Calculated properties

* alpha-V2O5, p-type conduction: HSE06 with spin–orbit coupling Seebeck coefficient at 600 K (doping 1e+18 per cm³) 785 μV/K, Seebeck coefficient at 600 K (doping 1e+19 per cm³) 587 μV/K, Seebeck coefficient at 600 K (doping 1e+20 per cm³) 389 μV/K, Seebeck coefficient at 600 K (doping 1e+21 per cm³) 201 μV/K
* orthorhombic ordered MgSe0.8S0.2 [Immm], p-type conduction: HSE06 with spin–orbit coupling Seebeck coefficient at 600 K (doping 1e+18 per cm³) 606 μV/K, Seebeck coefficient at 600 K (doping 1e+19 per cm³) 408 μV/K, Seebeck coefficient at 600 K (doping 1e+20 per cm³) 219 μV/K, Seebeck coefficient at 600 K (doping 1e+21 per cm³) 98 μV/K
* rhombohedral ordered ZnSe0.5S0.5 [R3m], p-type conduction: r2SCAN with spin–orbit coupling Seebeck coefficient at 600 K (doping 1e+18 per cm³) 574 μV/K, Seebeck coefficient at 600 K (doping 1e+19 per cm³) 379 μV/K, Seebeck coefficient at 600 K (doping 1e+20 per cm³) 208 μV/K, Seebeck coefficient at 600 K (doping 1e+21 per cm³) 90 μV/K
* trigonal K2SO3 [P-3m1], p-type conduction: r2SCAN with spin–orbit coupling (remark: The holes are so heavy that they may hop rather than move in bands, which the calculation assumes) Seebeck coefficient at 600 K (doping 1e+18 per cm³) 821 μV/K, Seebeck coefficient at 600 K (doping 1e+19 per cm³) 622 μV/K, Seebeck coefficient at 600 K (doping 1e+20 per cm³) 424 μV/K, Seebeck coefficient at 600 K (doping 1e+21 per cm³) 229 μV/K
* LiAl(PO4)(OH) [P-1], electrons: r2SCAN with spin–orbit coupling Seebeck coefficient at 600 K (doping 1e+18 per cm³) -498 μV/K, Seebeck coefficient at 600 K (doping 1e+19 per cm³) -302 μV/K, Seebeck coefficient at 600 K (doping 1e+20 per cm³) -127 μV/K
* LiNdGe [P-62m], holes: r2SCAN with spin–orbit coupling (remark: The undoped crystal's own electrons and holes change the coefficient by 10 μV/K or more up to 10²⁰ per cm³ at 300 K, up to 10²⁰ at 600 K and up to 10²¹ at 900 K, and the second set's often at heavier doping and lower temperature too. Those values, of which some even have their sign reversed, hang on the overlap, and on giving electrons and holes the same relaxation time. r2SCAN can close a real gap. In the DFT code and without spin-orbit coupling, HSE06 gives these bands no gap) Seebeck coefficient at 600 K (doping 1e+18 per cm³) -42 μV/K, Seebeck coefficient at 600 K (doping 1e+19 per cm³) -33 μV/K, Seebeck coefficient at 600 K (doping 1e+20 per cm³) 57 μV/K, Seebeck coefficient at 600 K (doping 1e+21 per cm³) 101 μV/K
* beta-Mg2V2O7, p-type conduction: r2SCAN with spin–orbit coupling (remark: The holes are so heavy that they may hop rather than move in bands, which the calculation assumes) Seebeck coefficient at 600 K (doping 1e+18 per cm³) 815 μV/K, Seebeck coefficient at 600 K (doping 1e+19 per cm³) 616 μV/K, Seebeck coefficient at 600 K (doping 1e+20 per cm³) 418 μV/K, Seebeck coefficient at 600 K (doping 1e+21 per cm³) 222 μV/K
* monoclinic TaNbO5 [Cc], n-type conduction: r2SCAN with spin–orbit coupling Seebeck coefficient at 600 K (doping 1e+18 per cm³) -658 μV/K, Seebeck coefficient at 600 K (doping 1e+19 per cm³) -460 μV/K, Seebeck coefficient at 600 K (doping 1e+20 per cm³) -269 μV/K, Seebeck coefficient at 600 K (doping 1e+21 per cm³) -117 μV/K
* BiP5 [P21/m], electrons: HSE06 with spin–orbit coupling Seebeck coefficient at 600 K (doping 1e+18 per cm³) -16 μV/K, Seebeck coefficient at 600 K (doping 1e+19 per cm³) -21 μV/K, Seebeck coefficient at 600 K (doping 1e+20 per cm³) -66 μV/K, Seebeck coefficient at 600 K (doping 1e+21 per cm³) -60 μV/K
* BaCaMgP2 [Cmc21], electrons: HSE06 with spin–orbit coupling Seebeck coefficient at 600 K (doping 1e+18 per cm³) -490 μV/K, Seebeck coefficient at 600 K (doping 1e+19 per cm³) -295 μV/K, Seebeck coefficient at 600 K (doping 1e+20 per cm³) -128 μV/K, Seebeck coefficient at 600 K (doping 1e+21 per cm³) -59 μV/K
* BaSi [Cmcm], holes: r2SCAN with spin–orbit coupling (remark: The undoped crystal's own electrons and holes change the coefficient by 10 μV/K or more up to 10²⁰ per cm³ at 300 K, up to 10²⁰ at 600 K and up to 10²¹ at 900 K, and the second set's often at heavier doping and lower temperature too. Those values, of which some even have their sign reversed, hang on the overlap, and on giving electrons and holes the same relaxation time. r2SCAN can close a real gap. HSE06 gives these bands no gap) Seebeck coefficient at 600 K (doping 1e+18 per cm³) -3 μV/K, Seebeck coefficient at 600 K (doping 1e+19 per cm³) -3 μV/K, Seebeck coefficient at 600 K (doping 1e+20 per cm³) 0 μV/K, Seebeck coefficient at 600 K (doping 1e+21 per cm³) 20 μV/K
* orthorhombic SrNbO2N [Ima2], n-type conduction: HSE06 with spin–orbit coupling Seebeck coefficient at 600 K (doping 1e+18 per cm³) -557 μV/K, Seebeck coefficient at 600 K (doping 1e+19 per cm³) -361 μV/K, Seebeck coefficient at 600 K (doping 1e+20 per cm³) -176 μV/K, Seebeck coefficient at 600 K (doping 1e+21 per cm³) -53 μV/K
* rhombohedral InGeSe [R-3m], p-type conduction: HSE06 with spin–orbit coupling Seebeck coefficient at 600 K (doping 1e+18 per cm³) 476 μV/K, Seebeck coefficient at 600 K (doping 1e+19 per cm³) 282 μV/K, Seebeck coefficient at 600 K (doping 1e+20 per cm³) 116 μV/K
* tetragonal ordered Cd0.5Zn0.5Te [I-42d], n-type conduction: r2SCAN with spin–orbit coupling Seebeck coefficient at 600 K (doping 1e+18 per cm³) -295 μV/K, Seebeck coefficient at 600 K (doping 1e+19 per cm³) -126 μV/K
* La3AuO6 [P2/m], holes: r2SCAN with spin–orbit coupling Seebeck coefficient at 600 K (doping 1e+18 per cm³) 739 μV/K, Seebeck coefficient at 600 K (doping 1e+19 per cm³) 541 μV/K, Seebeck coefficient at 600 K (doping 1e+20 per cm³) 343 μV/K, Seebeck coefficient at 600 K (doping 1e+21 per cm³) 151 μV/K
* MgZnO2 [I-42d], electrons: r2SCAN with spin–orbit coupling Seebeck coefficient at 600 K (doping 1e+18 per cm³) -432 μV/K, Seebeck coefficient at 600 K (doping 1e+19 per cm³) -240 μV/K, Seebeck coefficient at 600 K (doping 1e+20 per cm³) -85 μV/K